crystal  symmetry  system  method  mean atomic volume [Å^3/atom]
Sr2Sc2O5  P4/mmm  -1.5% biaxial strain in the (100) plane  HSE06  14.2
rhombohedral intermetallic RuCo3Ni3  R3m, No. 160  under biaxial strain of +2.25% in the (0001) plane  r2SCAN  11.6
Nb2Ga  I4/mmm  -  r2SCAN  17.1
rhombohedral MgPb3SnS5 (magnesium lead tin sulfide)  R3m, No. 160  -  PBEsol  23.6